First-principles data

Bi2LaPd (No. 129) was studied in r2SCAN+SOC, where its volume equals 28 Å³ per atom. Within PBEsol, AuGeSb (P3m1) is found to have a volume of 21 Å³ per atom. Within r2SCAN, ordered Mg0.5Cd0.5SiAs2 (No. 82) (+1.2% uniaxial deformation along [110]) is found to have a lowest optical phonon at the zone centre (negative if imaginary) of 65.42 cm⁻¹, a mean electronic relative permittivity of 9.971 and a long-wavelength refractive index (mean over directions) of 3.158. AgAl4LaMg (No. 123) was studied in PBEsol, where its elastic constant C33 equals 152.1 GPa, its elastic constant C44 equals 41.15 GPa, its Poisson's ratio (Hill average) equals 0.233, its longitudinal speed of sound in a polycrystal equals 5.410 km/s, its transverse speed of sound in a polycrystal equals 3.191 km/s and its elastic Debye temperature equals 382.6 K.